Calculated properties

crystal  case  method  remark  quadrupole coupling C_Q of ¹⁷O [MHz]  field-gradient asymmetry η
low-density a-InGaZnO$_4$ (ρ = 5.24 g/cm³)  O atom (bonded to 2 In and 1 Ga; 4.00 Å from the defect) at an O vacancy (charge +2; the missing O was bonded to 1 In and 3 Zn; nearest metals In at 2.2 Å, Zn at 2.3 Å, Zn at 2.4 Å, Zn at 2.5 Å and Ga at 3.6 Å)  r2SCAN meta-GGA  such values missed their lab check; a learned potential made the glass; includes a lasting rearrangement of the glass  2.17  0.35